Computed values

With HSE06 hybrid DFT, we obtain for F on O's site in alpha-quartz GeO2 (space group P3121) (net spin 0 μB at charge +1 and 1 μB at charge 0) (remark: one charge is never the lowest (negative U); one vibration describes it poorly; from an extrapolated curve; such values missed their lab check) a Huang–Rhys factor S for relaxation in charge state 0 from the geometry of charge state +1 of 81.
Calculations on V_O with NH added, near the amorphous HfO2/amorphous In2O3 interface (5.4 Å into the a-HfO2 from interface 1) with r2SCAN meta-GGA (remark: one site in one model; the passivant doesn't stay bonded at the defect; includes a wider rearrangement of the stack; an unsure charge correction; its depth differs with its charge; the same calculation in HSE06 missed its lab check) yield a thermodynamic transition level ε(+6/+4) relative to the valence band maximum of amorphous In2O3 of 0.54 eV, a thermodynamic transition level ε(+6/0) relative to the valence band maximum of amorphous In2O3 of 0.62 eV and a thermodynamic transition level ε(+4/0) relative to the valence band maximum of amorphous In2O3 of 0.66 eV.
With r2SCAN+rVV10, we obtain for perovskite-type GdScO3 ((111) film, +2% epitaxial strain, P21/c structure) (remark: not checked against measurements) an effective coordination number of Sc of 6, a maximum displacement of scandium atoms from their ideal sites of 0.00 Å and a maximum displacement of oxygen atoms from their ideal sites of 0.73 Å.
With binary-encounter-Bethe (BEB) theory on Hartree-Fock orbitals with an ωB97M-V threshold, we obtain for gaseous Sb(CF3) (name: (trifluoromethyl)antimony) (remark: this method missed its lab check) a maximum of the total ionization cross section σ_ion(E) for electron collisions of 8.28 Å².
Calculations on the gas-phase ligand-exchange reaction SnHCl + AlH3 → SnH2 + AlH2Cl with PBE0-D3(BJ)//ωB97X-D3(BJ) (remark: not checked against measurements) yield a ΔHr(T = 298 K) of -26.2 kJ mol⁻¹.
Calculations on the band of the Si-H stretch of SiH bonded to three Si (2 modes per cell) at the reacting site after the step SiHCl3(g) → SiHCl2* + Cl* (at two neighbouring top atoms (bare Si and bare Si)) on otherwise H-saturated Si(111) surface (1.2 nm² supercell) with rev-vdW-DF2 (remark: not checked against measurements; the product may have lower forms) yield an IIR per cell (E ⊥ surface) of 10 km/mol.
Calculations on the reaction H2O(g) → O(surface) + H2(g) on Ge(100)-(2×1), with one Cl on each dimer atom, after adsorbing 3.1 O per nm² (1.28 nm² cell) with r2SCAN+rVV10 (remark: this method missed its lab check on metals; a rebuilt layer, which a real surface needn't reach) yield a mean energy change of the reaction on going from zero to this coverage of 0.00 eV.
With HSE06 hybrid DFT, we obtain for N at the O site near the GaN(0001) interface with Al2O3 on top (N-face (000-1) GaN/a-Al2O3 interface 2, site 1.8 Å into the Al2O3, bonded to 3 Al) (remark: one site in one model; includes a wider rearrangement of the stack; this method missed its lab check) an effective correlation energy U_eff at charge state +1 of -0.04 eV.
With PBEsol on rescaled r2SCAN geometries, we obtain for a freestanding 0.47 nm thick membrane with (111) surface orientation, made of cubic scandium trialuminide (space group Pm-3m) (2-atomic-layer film with current flowing along [10-1] at 300 K) (remark: not checked against measurements) a ballistic conductance per unit width for a Fermi level shift of +0.2 eV of 5.11 G₀/nm.
With r2SCAN meta-GGA, we obtain for an O atom (bonded to 3 In; to 4 In without the defect; 2.88 Å from the defect) at an O vacancy holding one H (charge -1; as H on metal; the missing O was bonded to 4 In; nearest metals In at 1.7 Å, In at 2.4 Å, In at 2.4 Å, In at 2.8 Å and Zn at 3.4 Å) in a-In-Zn-O (cation ratio In:Zn = 5:1) (remark: such values missed their lab check; a learned potential made the glass; metals trap two of the electrons, and in HSE06 such forms are almost never as stable as charge +1; the sign means little, as η is near 1) a ¹⁷O quadrupole coupling constant (C_Q) of 4.44 MHz and a quadrupolar asymmetry parameter ηQ of 0.99.
With r2SCAN+rVV10, we obtain for a top Ga atom (originally bonded to 6 F) carrying 1 C2H5 (the surface has 1 F fewer) on GaF3(01-12) at its sixfold site (2.01 nm² cell) (remark: a state may be metastable) a Bader net atomic charge (NAC) of Ga of 1.88 e, a Q_Bader(ligands, total) of -0.25 e, a Δz(Ga), outward positive of 0.12 Å, a shortest Ga–surface bond length of 1.99 Å and a Nb(Ga–surface), remaining of 5.
With r2SCAN molecular dynamics, we obtain for a recoiling N atom in BN (space group F-43m) (bonded to 4 B, 184-atom cell at 0 K, kicked along [-0.08 -1 -0.75], 33° from pointing at a bonded neighbour, on a line that passes 0.4 Å from the N atom 2.5 Å ahead, one trajectory after a recoil of 32.6 eV) an instantaneous KE of the primary recoil (t = 2.66 fs) of 25.95 eV, an instantaneous KE of the primary recoil (t = 3.75 fs) of 20.27 eV, an instantaneous KE of the primary recoil (t = 5.54 fs) of 14.36 eV, an instantaneous KE of the primary recoil (t = 7.7 fs) of 11.25 eV, an instantaneous KE of the primary recoil (t = 12.05 fs) of 5.05 eV and an instantaneous KE of the primary recoil (t = 18.26 fs) of 1.95 eV.
With r2SCAN on HSE06 geometries, we obtain for Si on Hf's site next to interstitial Cu in monoclinic HfO2 (space group P21/c) (charge +2, spin 1/2, about C1 symmetry, nucleus: Cu with 5 O at 1.91 to 2.24 Å, 1 Si at 2.52 Å and 1 Hf at 2.74 Å, part of the defect and with the most spin) a site spin magnetisation (Voronoi-cell integration) of 0.600 electrons.
Calculations on a Sc_Si-F_C pair in 4H-silicon carbide (ground-state structure at each charge state q) with HSE06 hybrid DFT (remark: not checked against measurements) yield a lowest of the three principal elastic dipole components, charge +1, Fermi level pinned to the VBM (positive = lattice dilation) of 10.8 eV, an intermediate principal value of the elastic dipole tensor (positive = expansive) for charge state +1, Fermi level at the VBM of 15.5 eV and a most positive principal value of the elastic dipole tensor for charge state +1, Fermi level pinned at the VBM (positive for an expansive defect) of 22.8 eV.
With PBEsol on HSE06 geometries, we obtain for a V_O-V_O pair in monoclinic gallium(III) oxide (charge +1, spin 1/2, on the O site with 3 Ga at a mean 1.91 Å and the O site with 3 Ga at a mean 1.87 Å, about C1 symmetry, nucleus: Ga with 5 O at 1.90 to 2.03 Å, 3.57 Å from the atom with the most spin) (remark: this charge is never the stable one; the isotropic part lacks core polarization) an isotropic hf interaction constant a of ⁶⁹Ga of 245 MHz and an axial hyperfine coupling constant b of ⁶⁹Ga (with A∥ = a + 2b) of 11.3 MHz.
With transition-state theory on r2SCAN+rVV10 with PBEsol's prefactor, we obtain for a single W adatom on a 1-ML pseudomorphic Ir overlayer on Rh(111) (remark: not checked against measurements; the program warned about an electronic state; the slab's magnetism may be an artefact; the added element's arrangement is assumed) an adatom hop rate per path along the easy diffusion direction at 25 °C of 260 s⁻¹, an adatom hop rate per path along the easy diffusion direction at 100 °C of 27000 s⁻¹, an adatom hop rate per path along the easy diffusion direction at 250 °C of 5.5e+06 s⁻¹ and an adatom hop rate per path along the easy diffusion direction at 400 °C of 1.1e+08 s⁻¹.